Calculated properties

Y on Ta's site in Ta3N5 (Cmcm) (on the 4c site with 6 N neighbours at a mean 2.08 Å) was studied in r²SCAN (remark: this charge state isn't settled), where its m_loc(Y), q = +3, PAW-sphere projection equals 0.07 μ_B and its m_loc(Y), q = +1, PAW-sphere projection equals 0.00 μ_B.